1. GdHI (space group P6̄m2, hexagonal), face: (0 0 1): a learned potential, on slabs that it relaxed and DFT didn't mean surface energy of the equilibrium shape, from slabs that a learned potential relaxed and DFT didn't 0.45 J/m², share of the equilibrium shape on its main form of face, from slabs that a learned potential relaxed and DFT didn't 36 %, flatness of the equilibrium shape, from slabs that a learned potential relaxed and DFT didn't 1.75, elongation of the equilibrium shape, from slabs that a learned potential relaxed and DFT didn't 1, sphericity of the equilibrium shape, from slabs that a learned potential relaxed and DFT didn't 0.92, share of the equilibrium shape on {001}, from slabs that a learned potential relaxed and DFT didn't 27 %
2. CdNiMgY₂ (space group Cmcm, orthorhombic): DFT (r2SCAN) net moment 0.00 μB per atom